Simulation summary

crystal  space group  system  functional  result
AlNi₄Sb  F-43m  -  PBEsol+DMFT  max. long-lived d moment (PM state) 0.109 μB; max. d-shell μ_inst 1.005 μB; quasiparticle mass renormalisation 1.565
Cu₇Al  Fm-3m  on the lattice of Rh7Al  rMS-RPBEl  DOS near E_F (about ±0.2 eV) 0.279 states/eV per atom
BeMg4S3Te2  R3m  -  r2SCAN+D3(BJ)  ΔH_f -1.16 eV atom⁻¹
BaGd₂O₃  C2/m  -  optPBE-vdW  volume 16.8 Å³ per atom